Simulation summary

compound  symmetry  case  method  remark  result
wurtzite AlN  P6_3mc  pair made of a Ti-for-Al substitution and a Be-for-Al substitution, charge -1, spin 1/2, about Cs symmetry, nucleus: Al with 4 N at 1.85 to 1.90 Å, 3.22 Å from the atom with the most spin, mean of 2 alike  DD-PBE0 on HSE06 geometries  the sign means little, as η is near 1  ²⁷Al quadrupolar coupling constant -2.33 MHz
sapphire (Al2O3)  -  pair made of a Mg-for-Al substitution and a Mg-for-Al substitution, charge +1, spin 3/2, about C1 symmetry, nucleus: Al with 6 O at 1.83 to 2.01 Å, 1.83 Å from the atom with the most spin, mean of 2 alike  PBEsol on HSE06 geometries  the ground state is unsure  ²⁷Al quadrupolar coupling constant 3.91 MHz; ∫(ρ↑ − ρ↓) dV over the atom's Voronoi cell -0.004 electrons